Simulation summary

r²SCAN predicts that a (100) slab of MnAu2Ag (#119) (8.0 Å thick film) has an average distance from each atom to its closest neighbor of 2.804 Å, a film thickness t from the outermost nuclear positions of 6.175 Å and a shortest interatomic distance of 2.779 Å. SG4 gives In4S2Se3Te (#6) (remark: doubtful: it includes the strain energy of another functional's geometry) an enthalpy of formation of -0.41 eV/atom. SG4 predicts that a neutral Pt-site vacancy (V(Pt)) in PtNi3Al4 (#139) (32-atom cell, μ_i = μ_i(pure element)) (remark: doubtful: it includes the strain energy of another functional's geometry) has an energy of formation of 2.08 eV. DFT-LDA predicts that a (110) slab of Co2Si (#62) (8.8 Å thick film) has an average DOS within approximately ±0.2 eV of the Fermi level of 1.180 states/eV per atom, a DOS spin polarization near E_F of -35.65 % and a max. atomic spin moment m_s of 0.974 μB.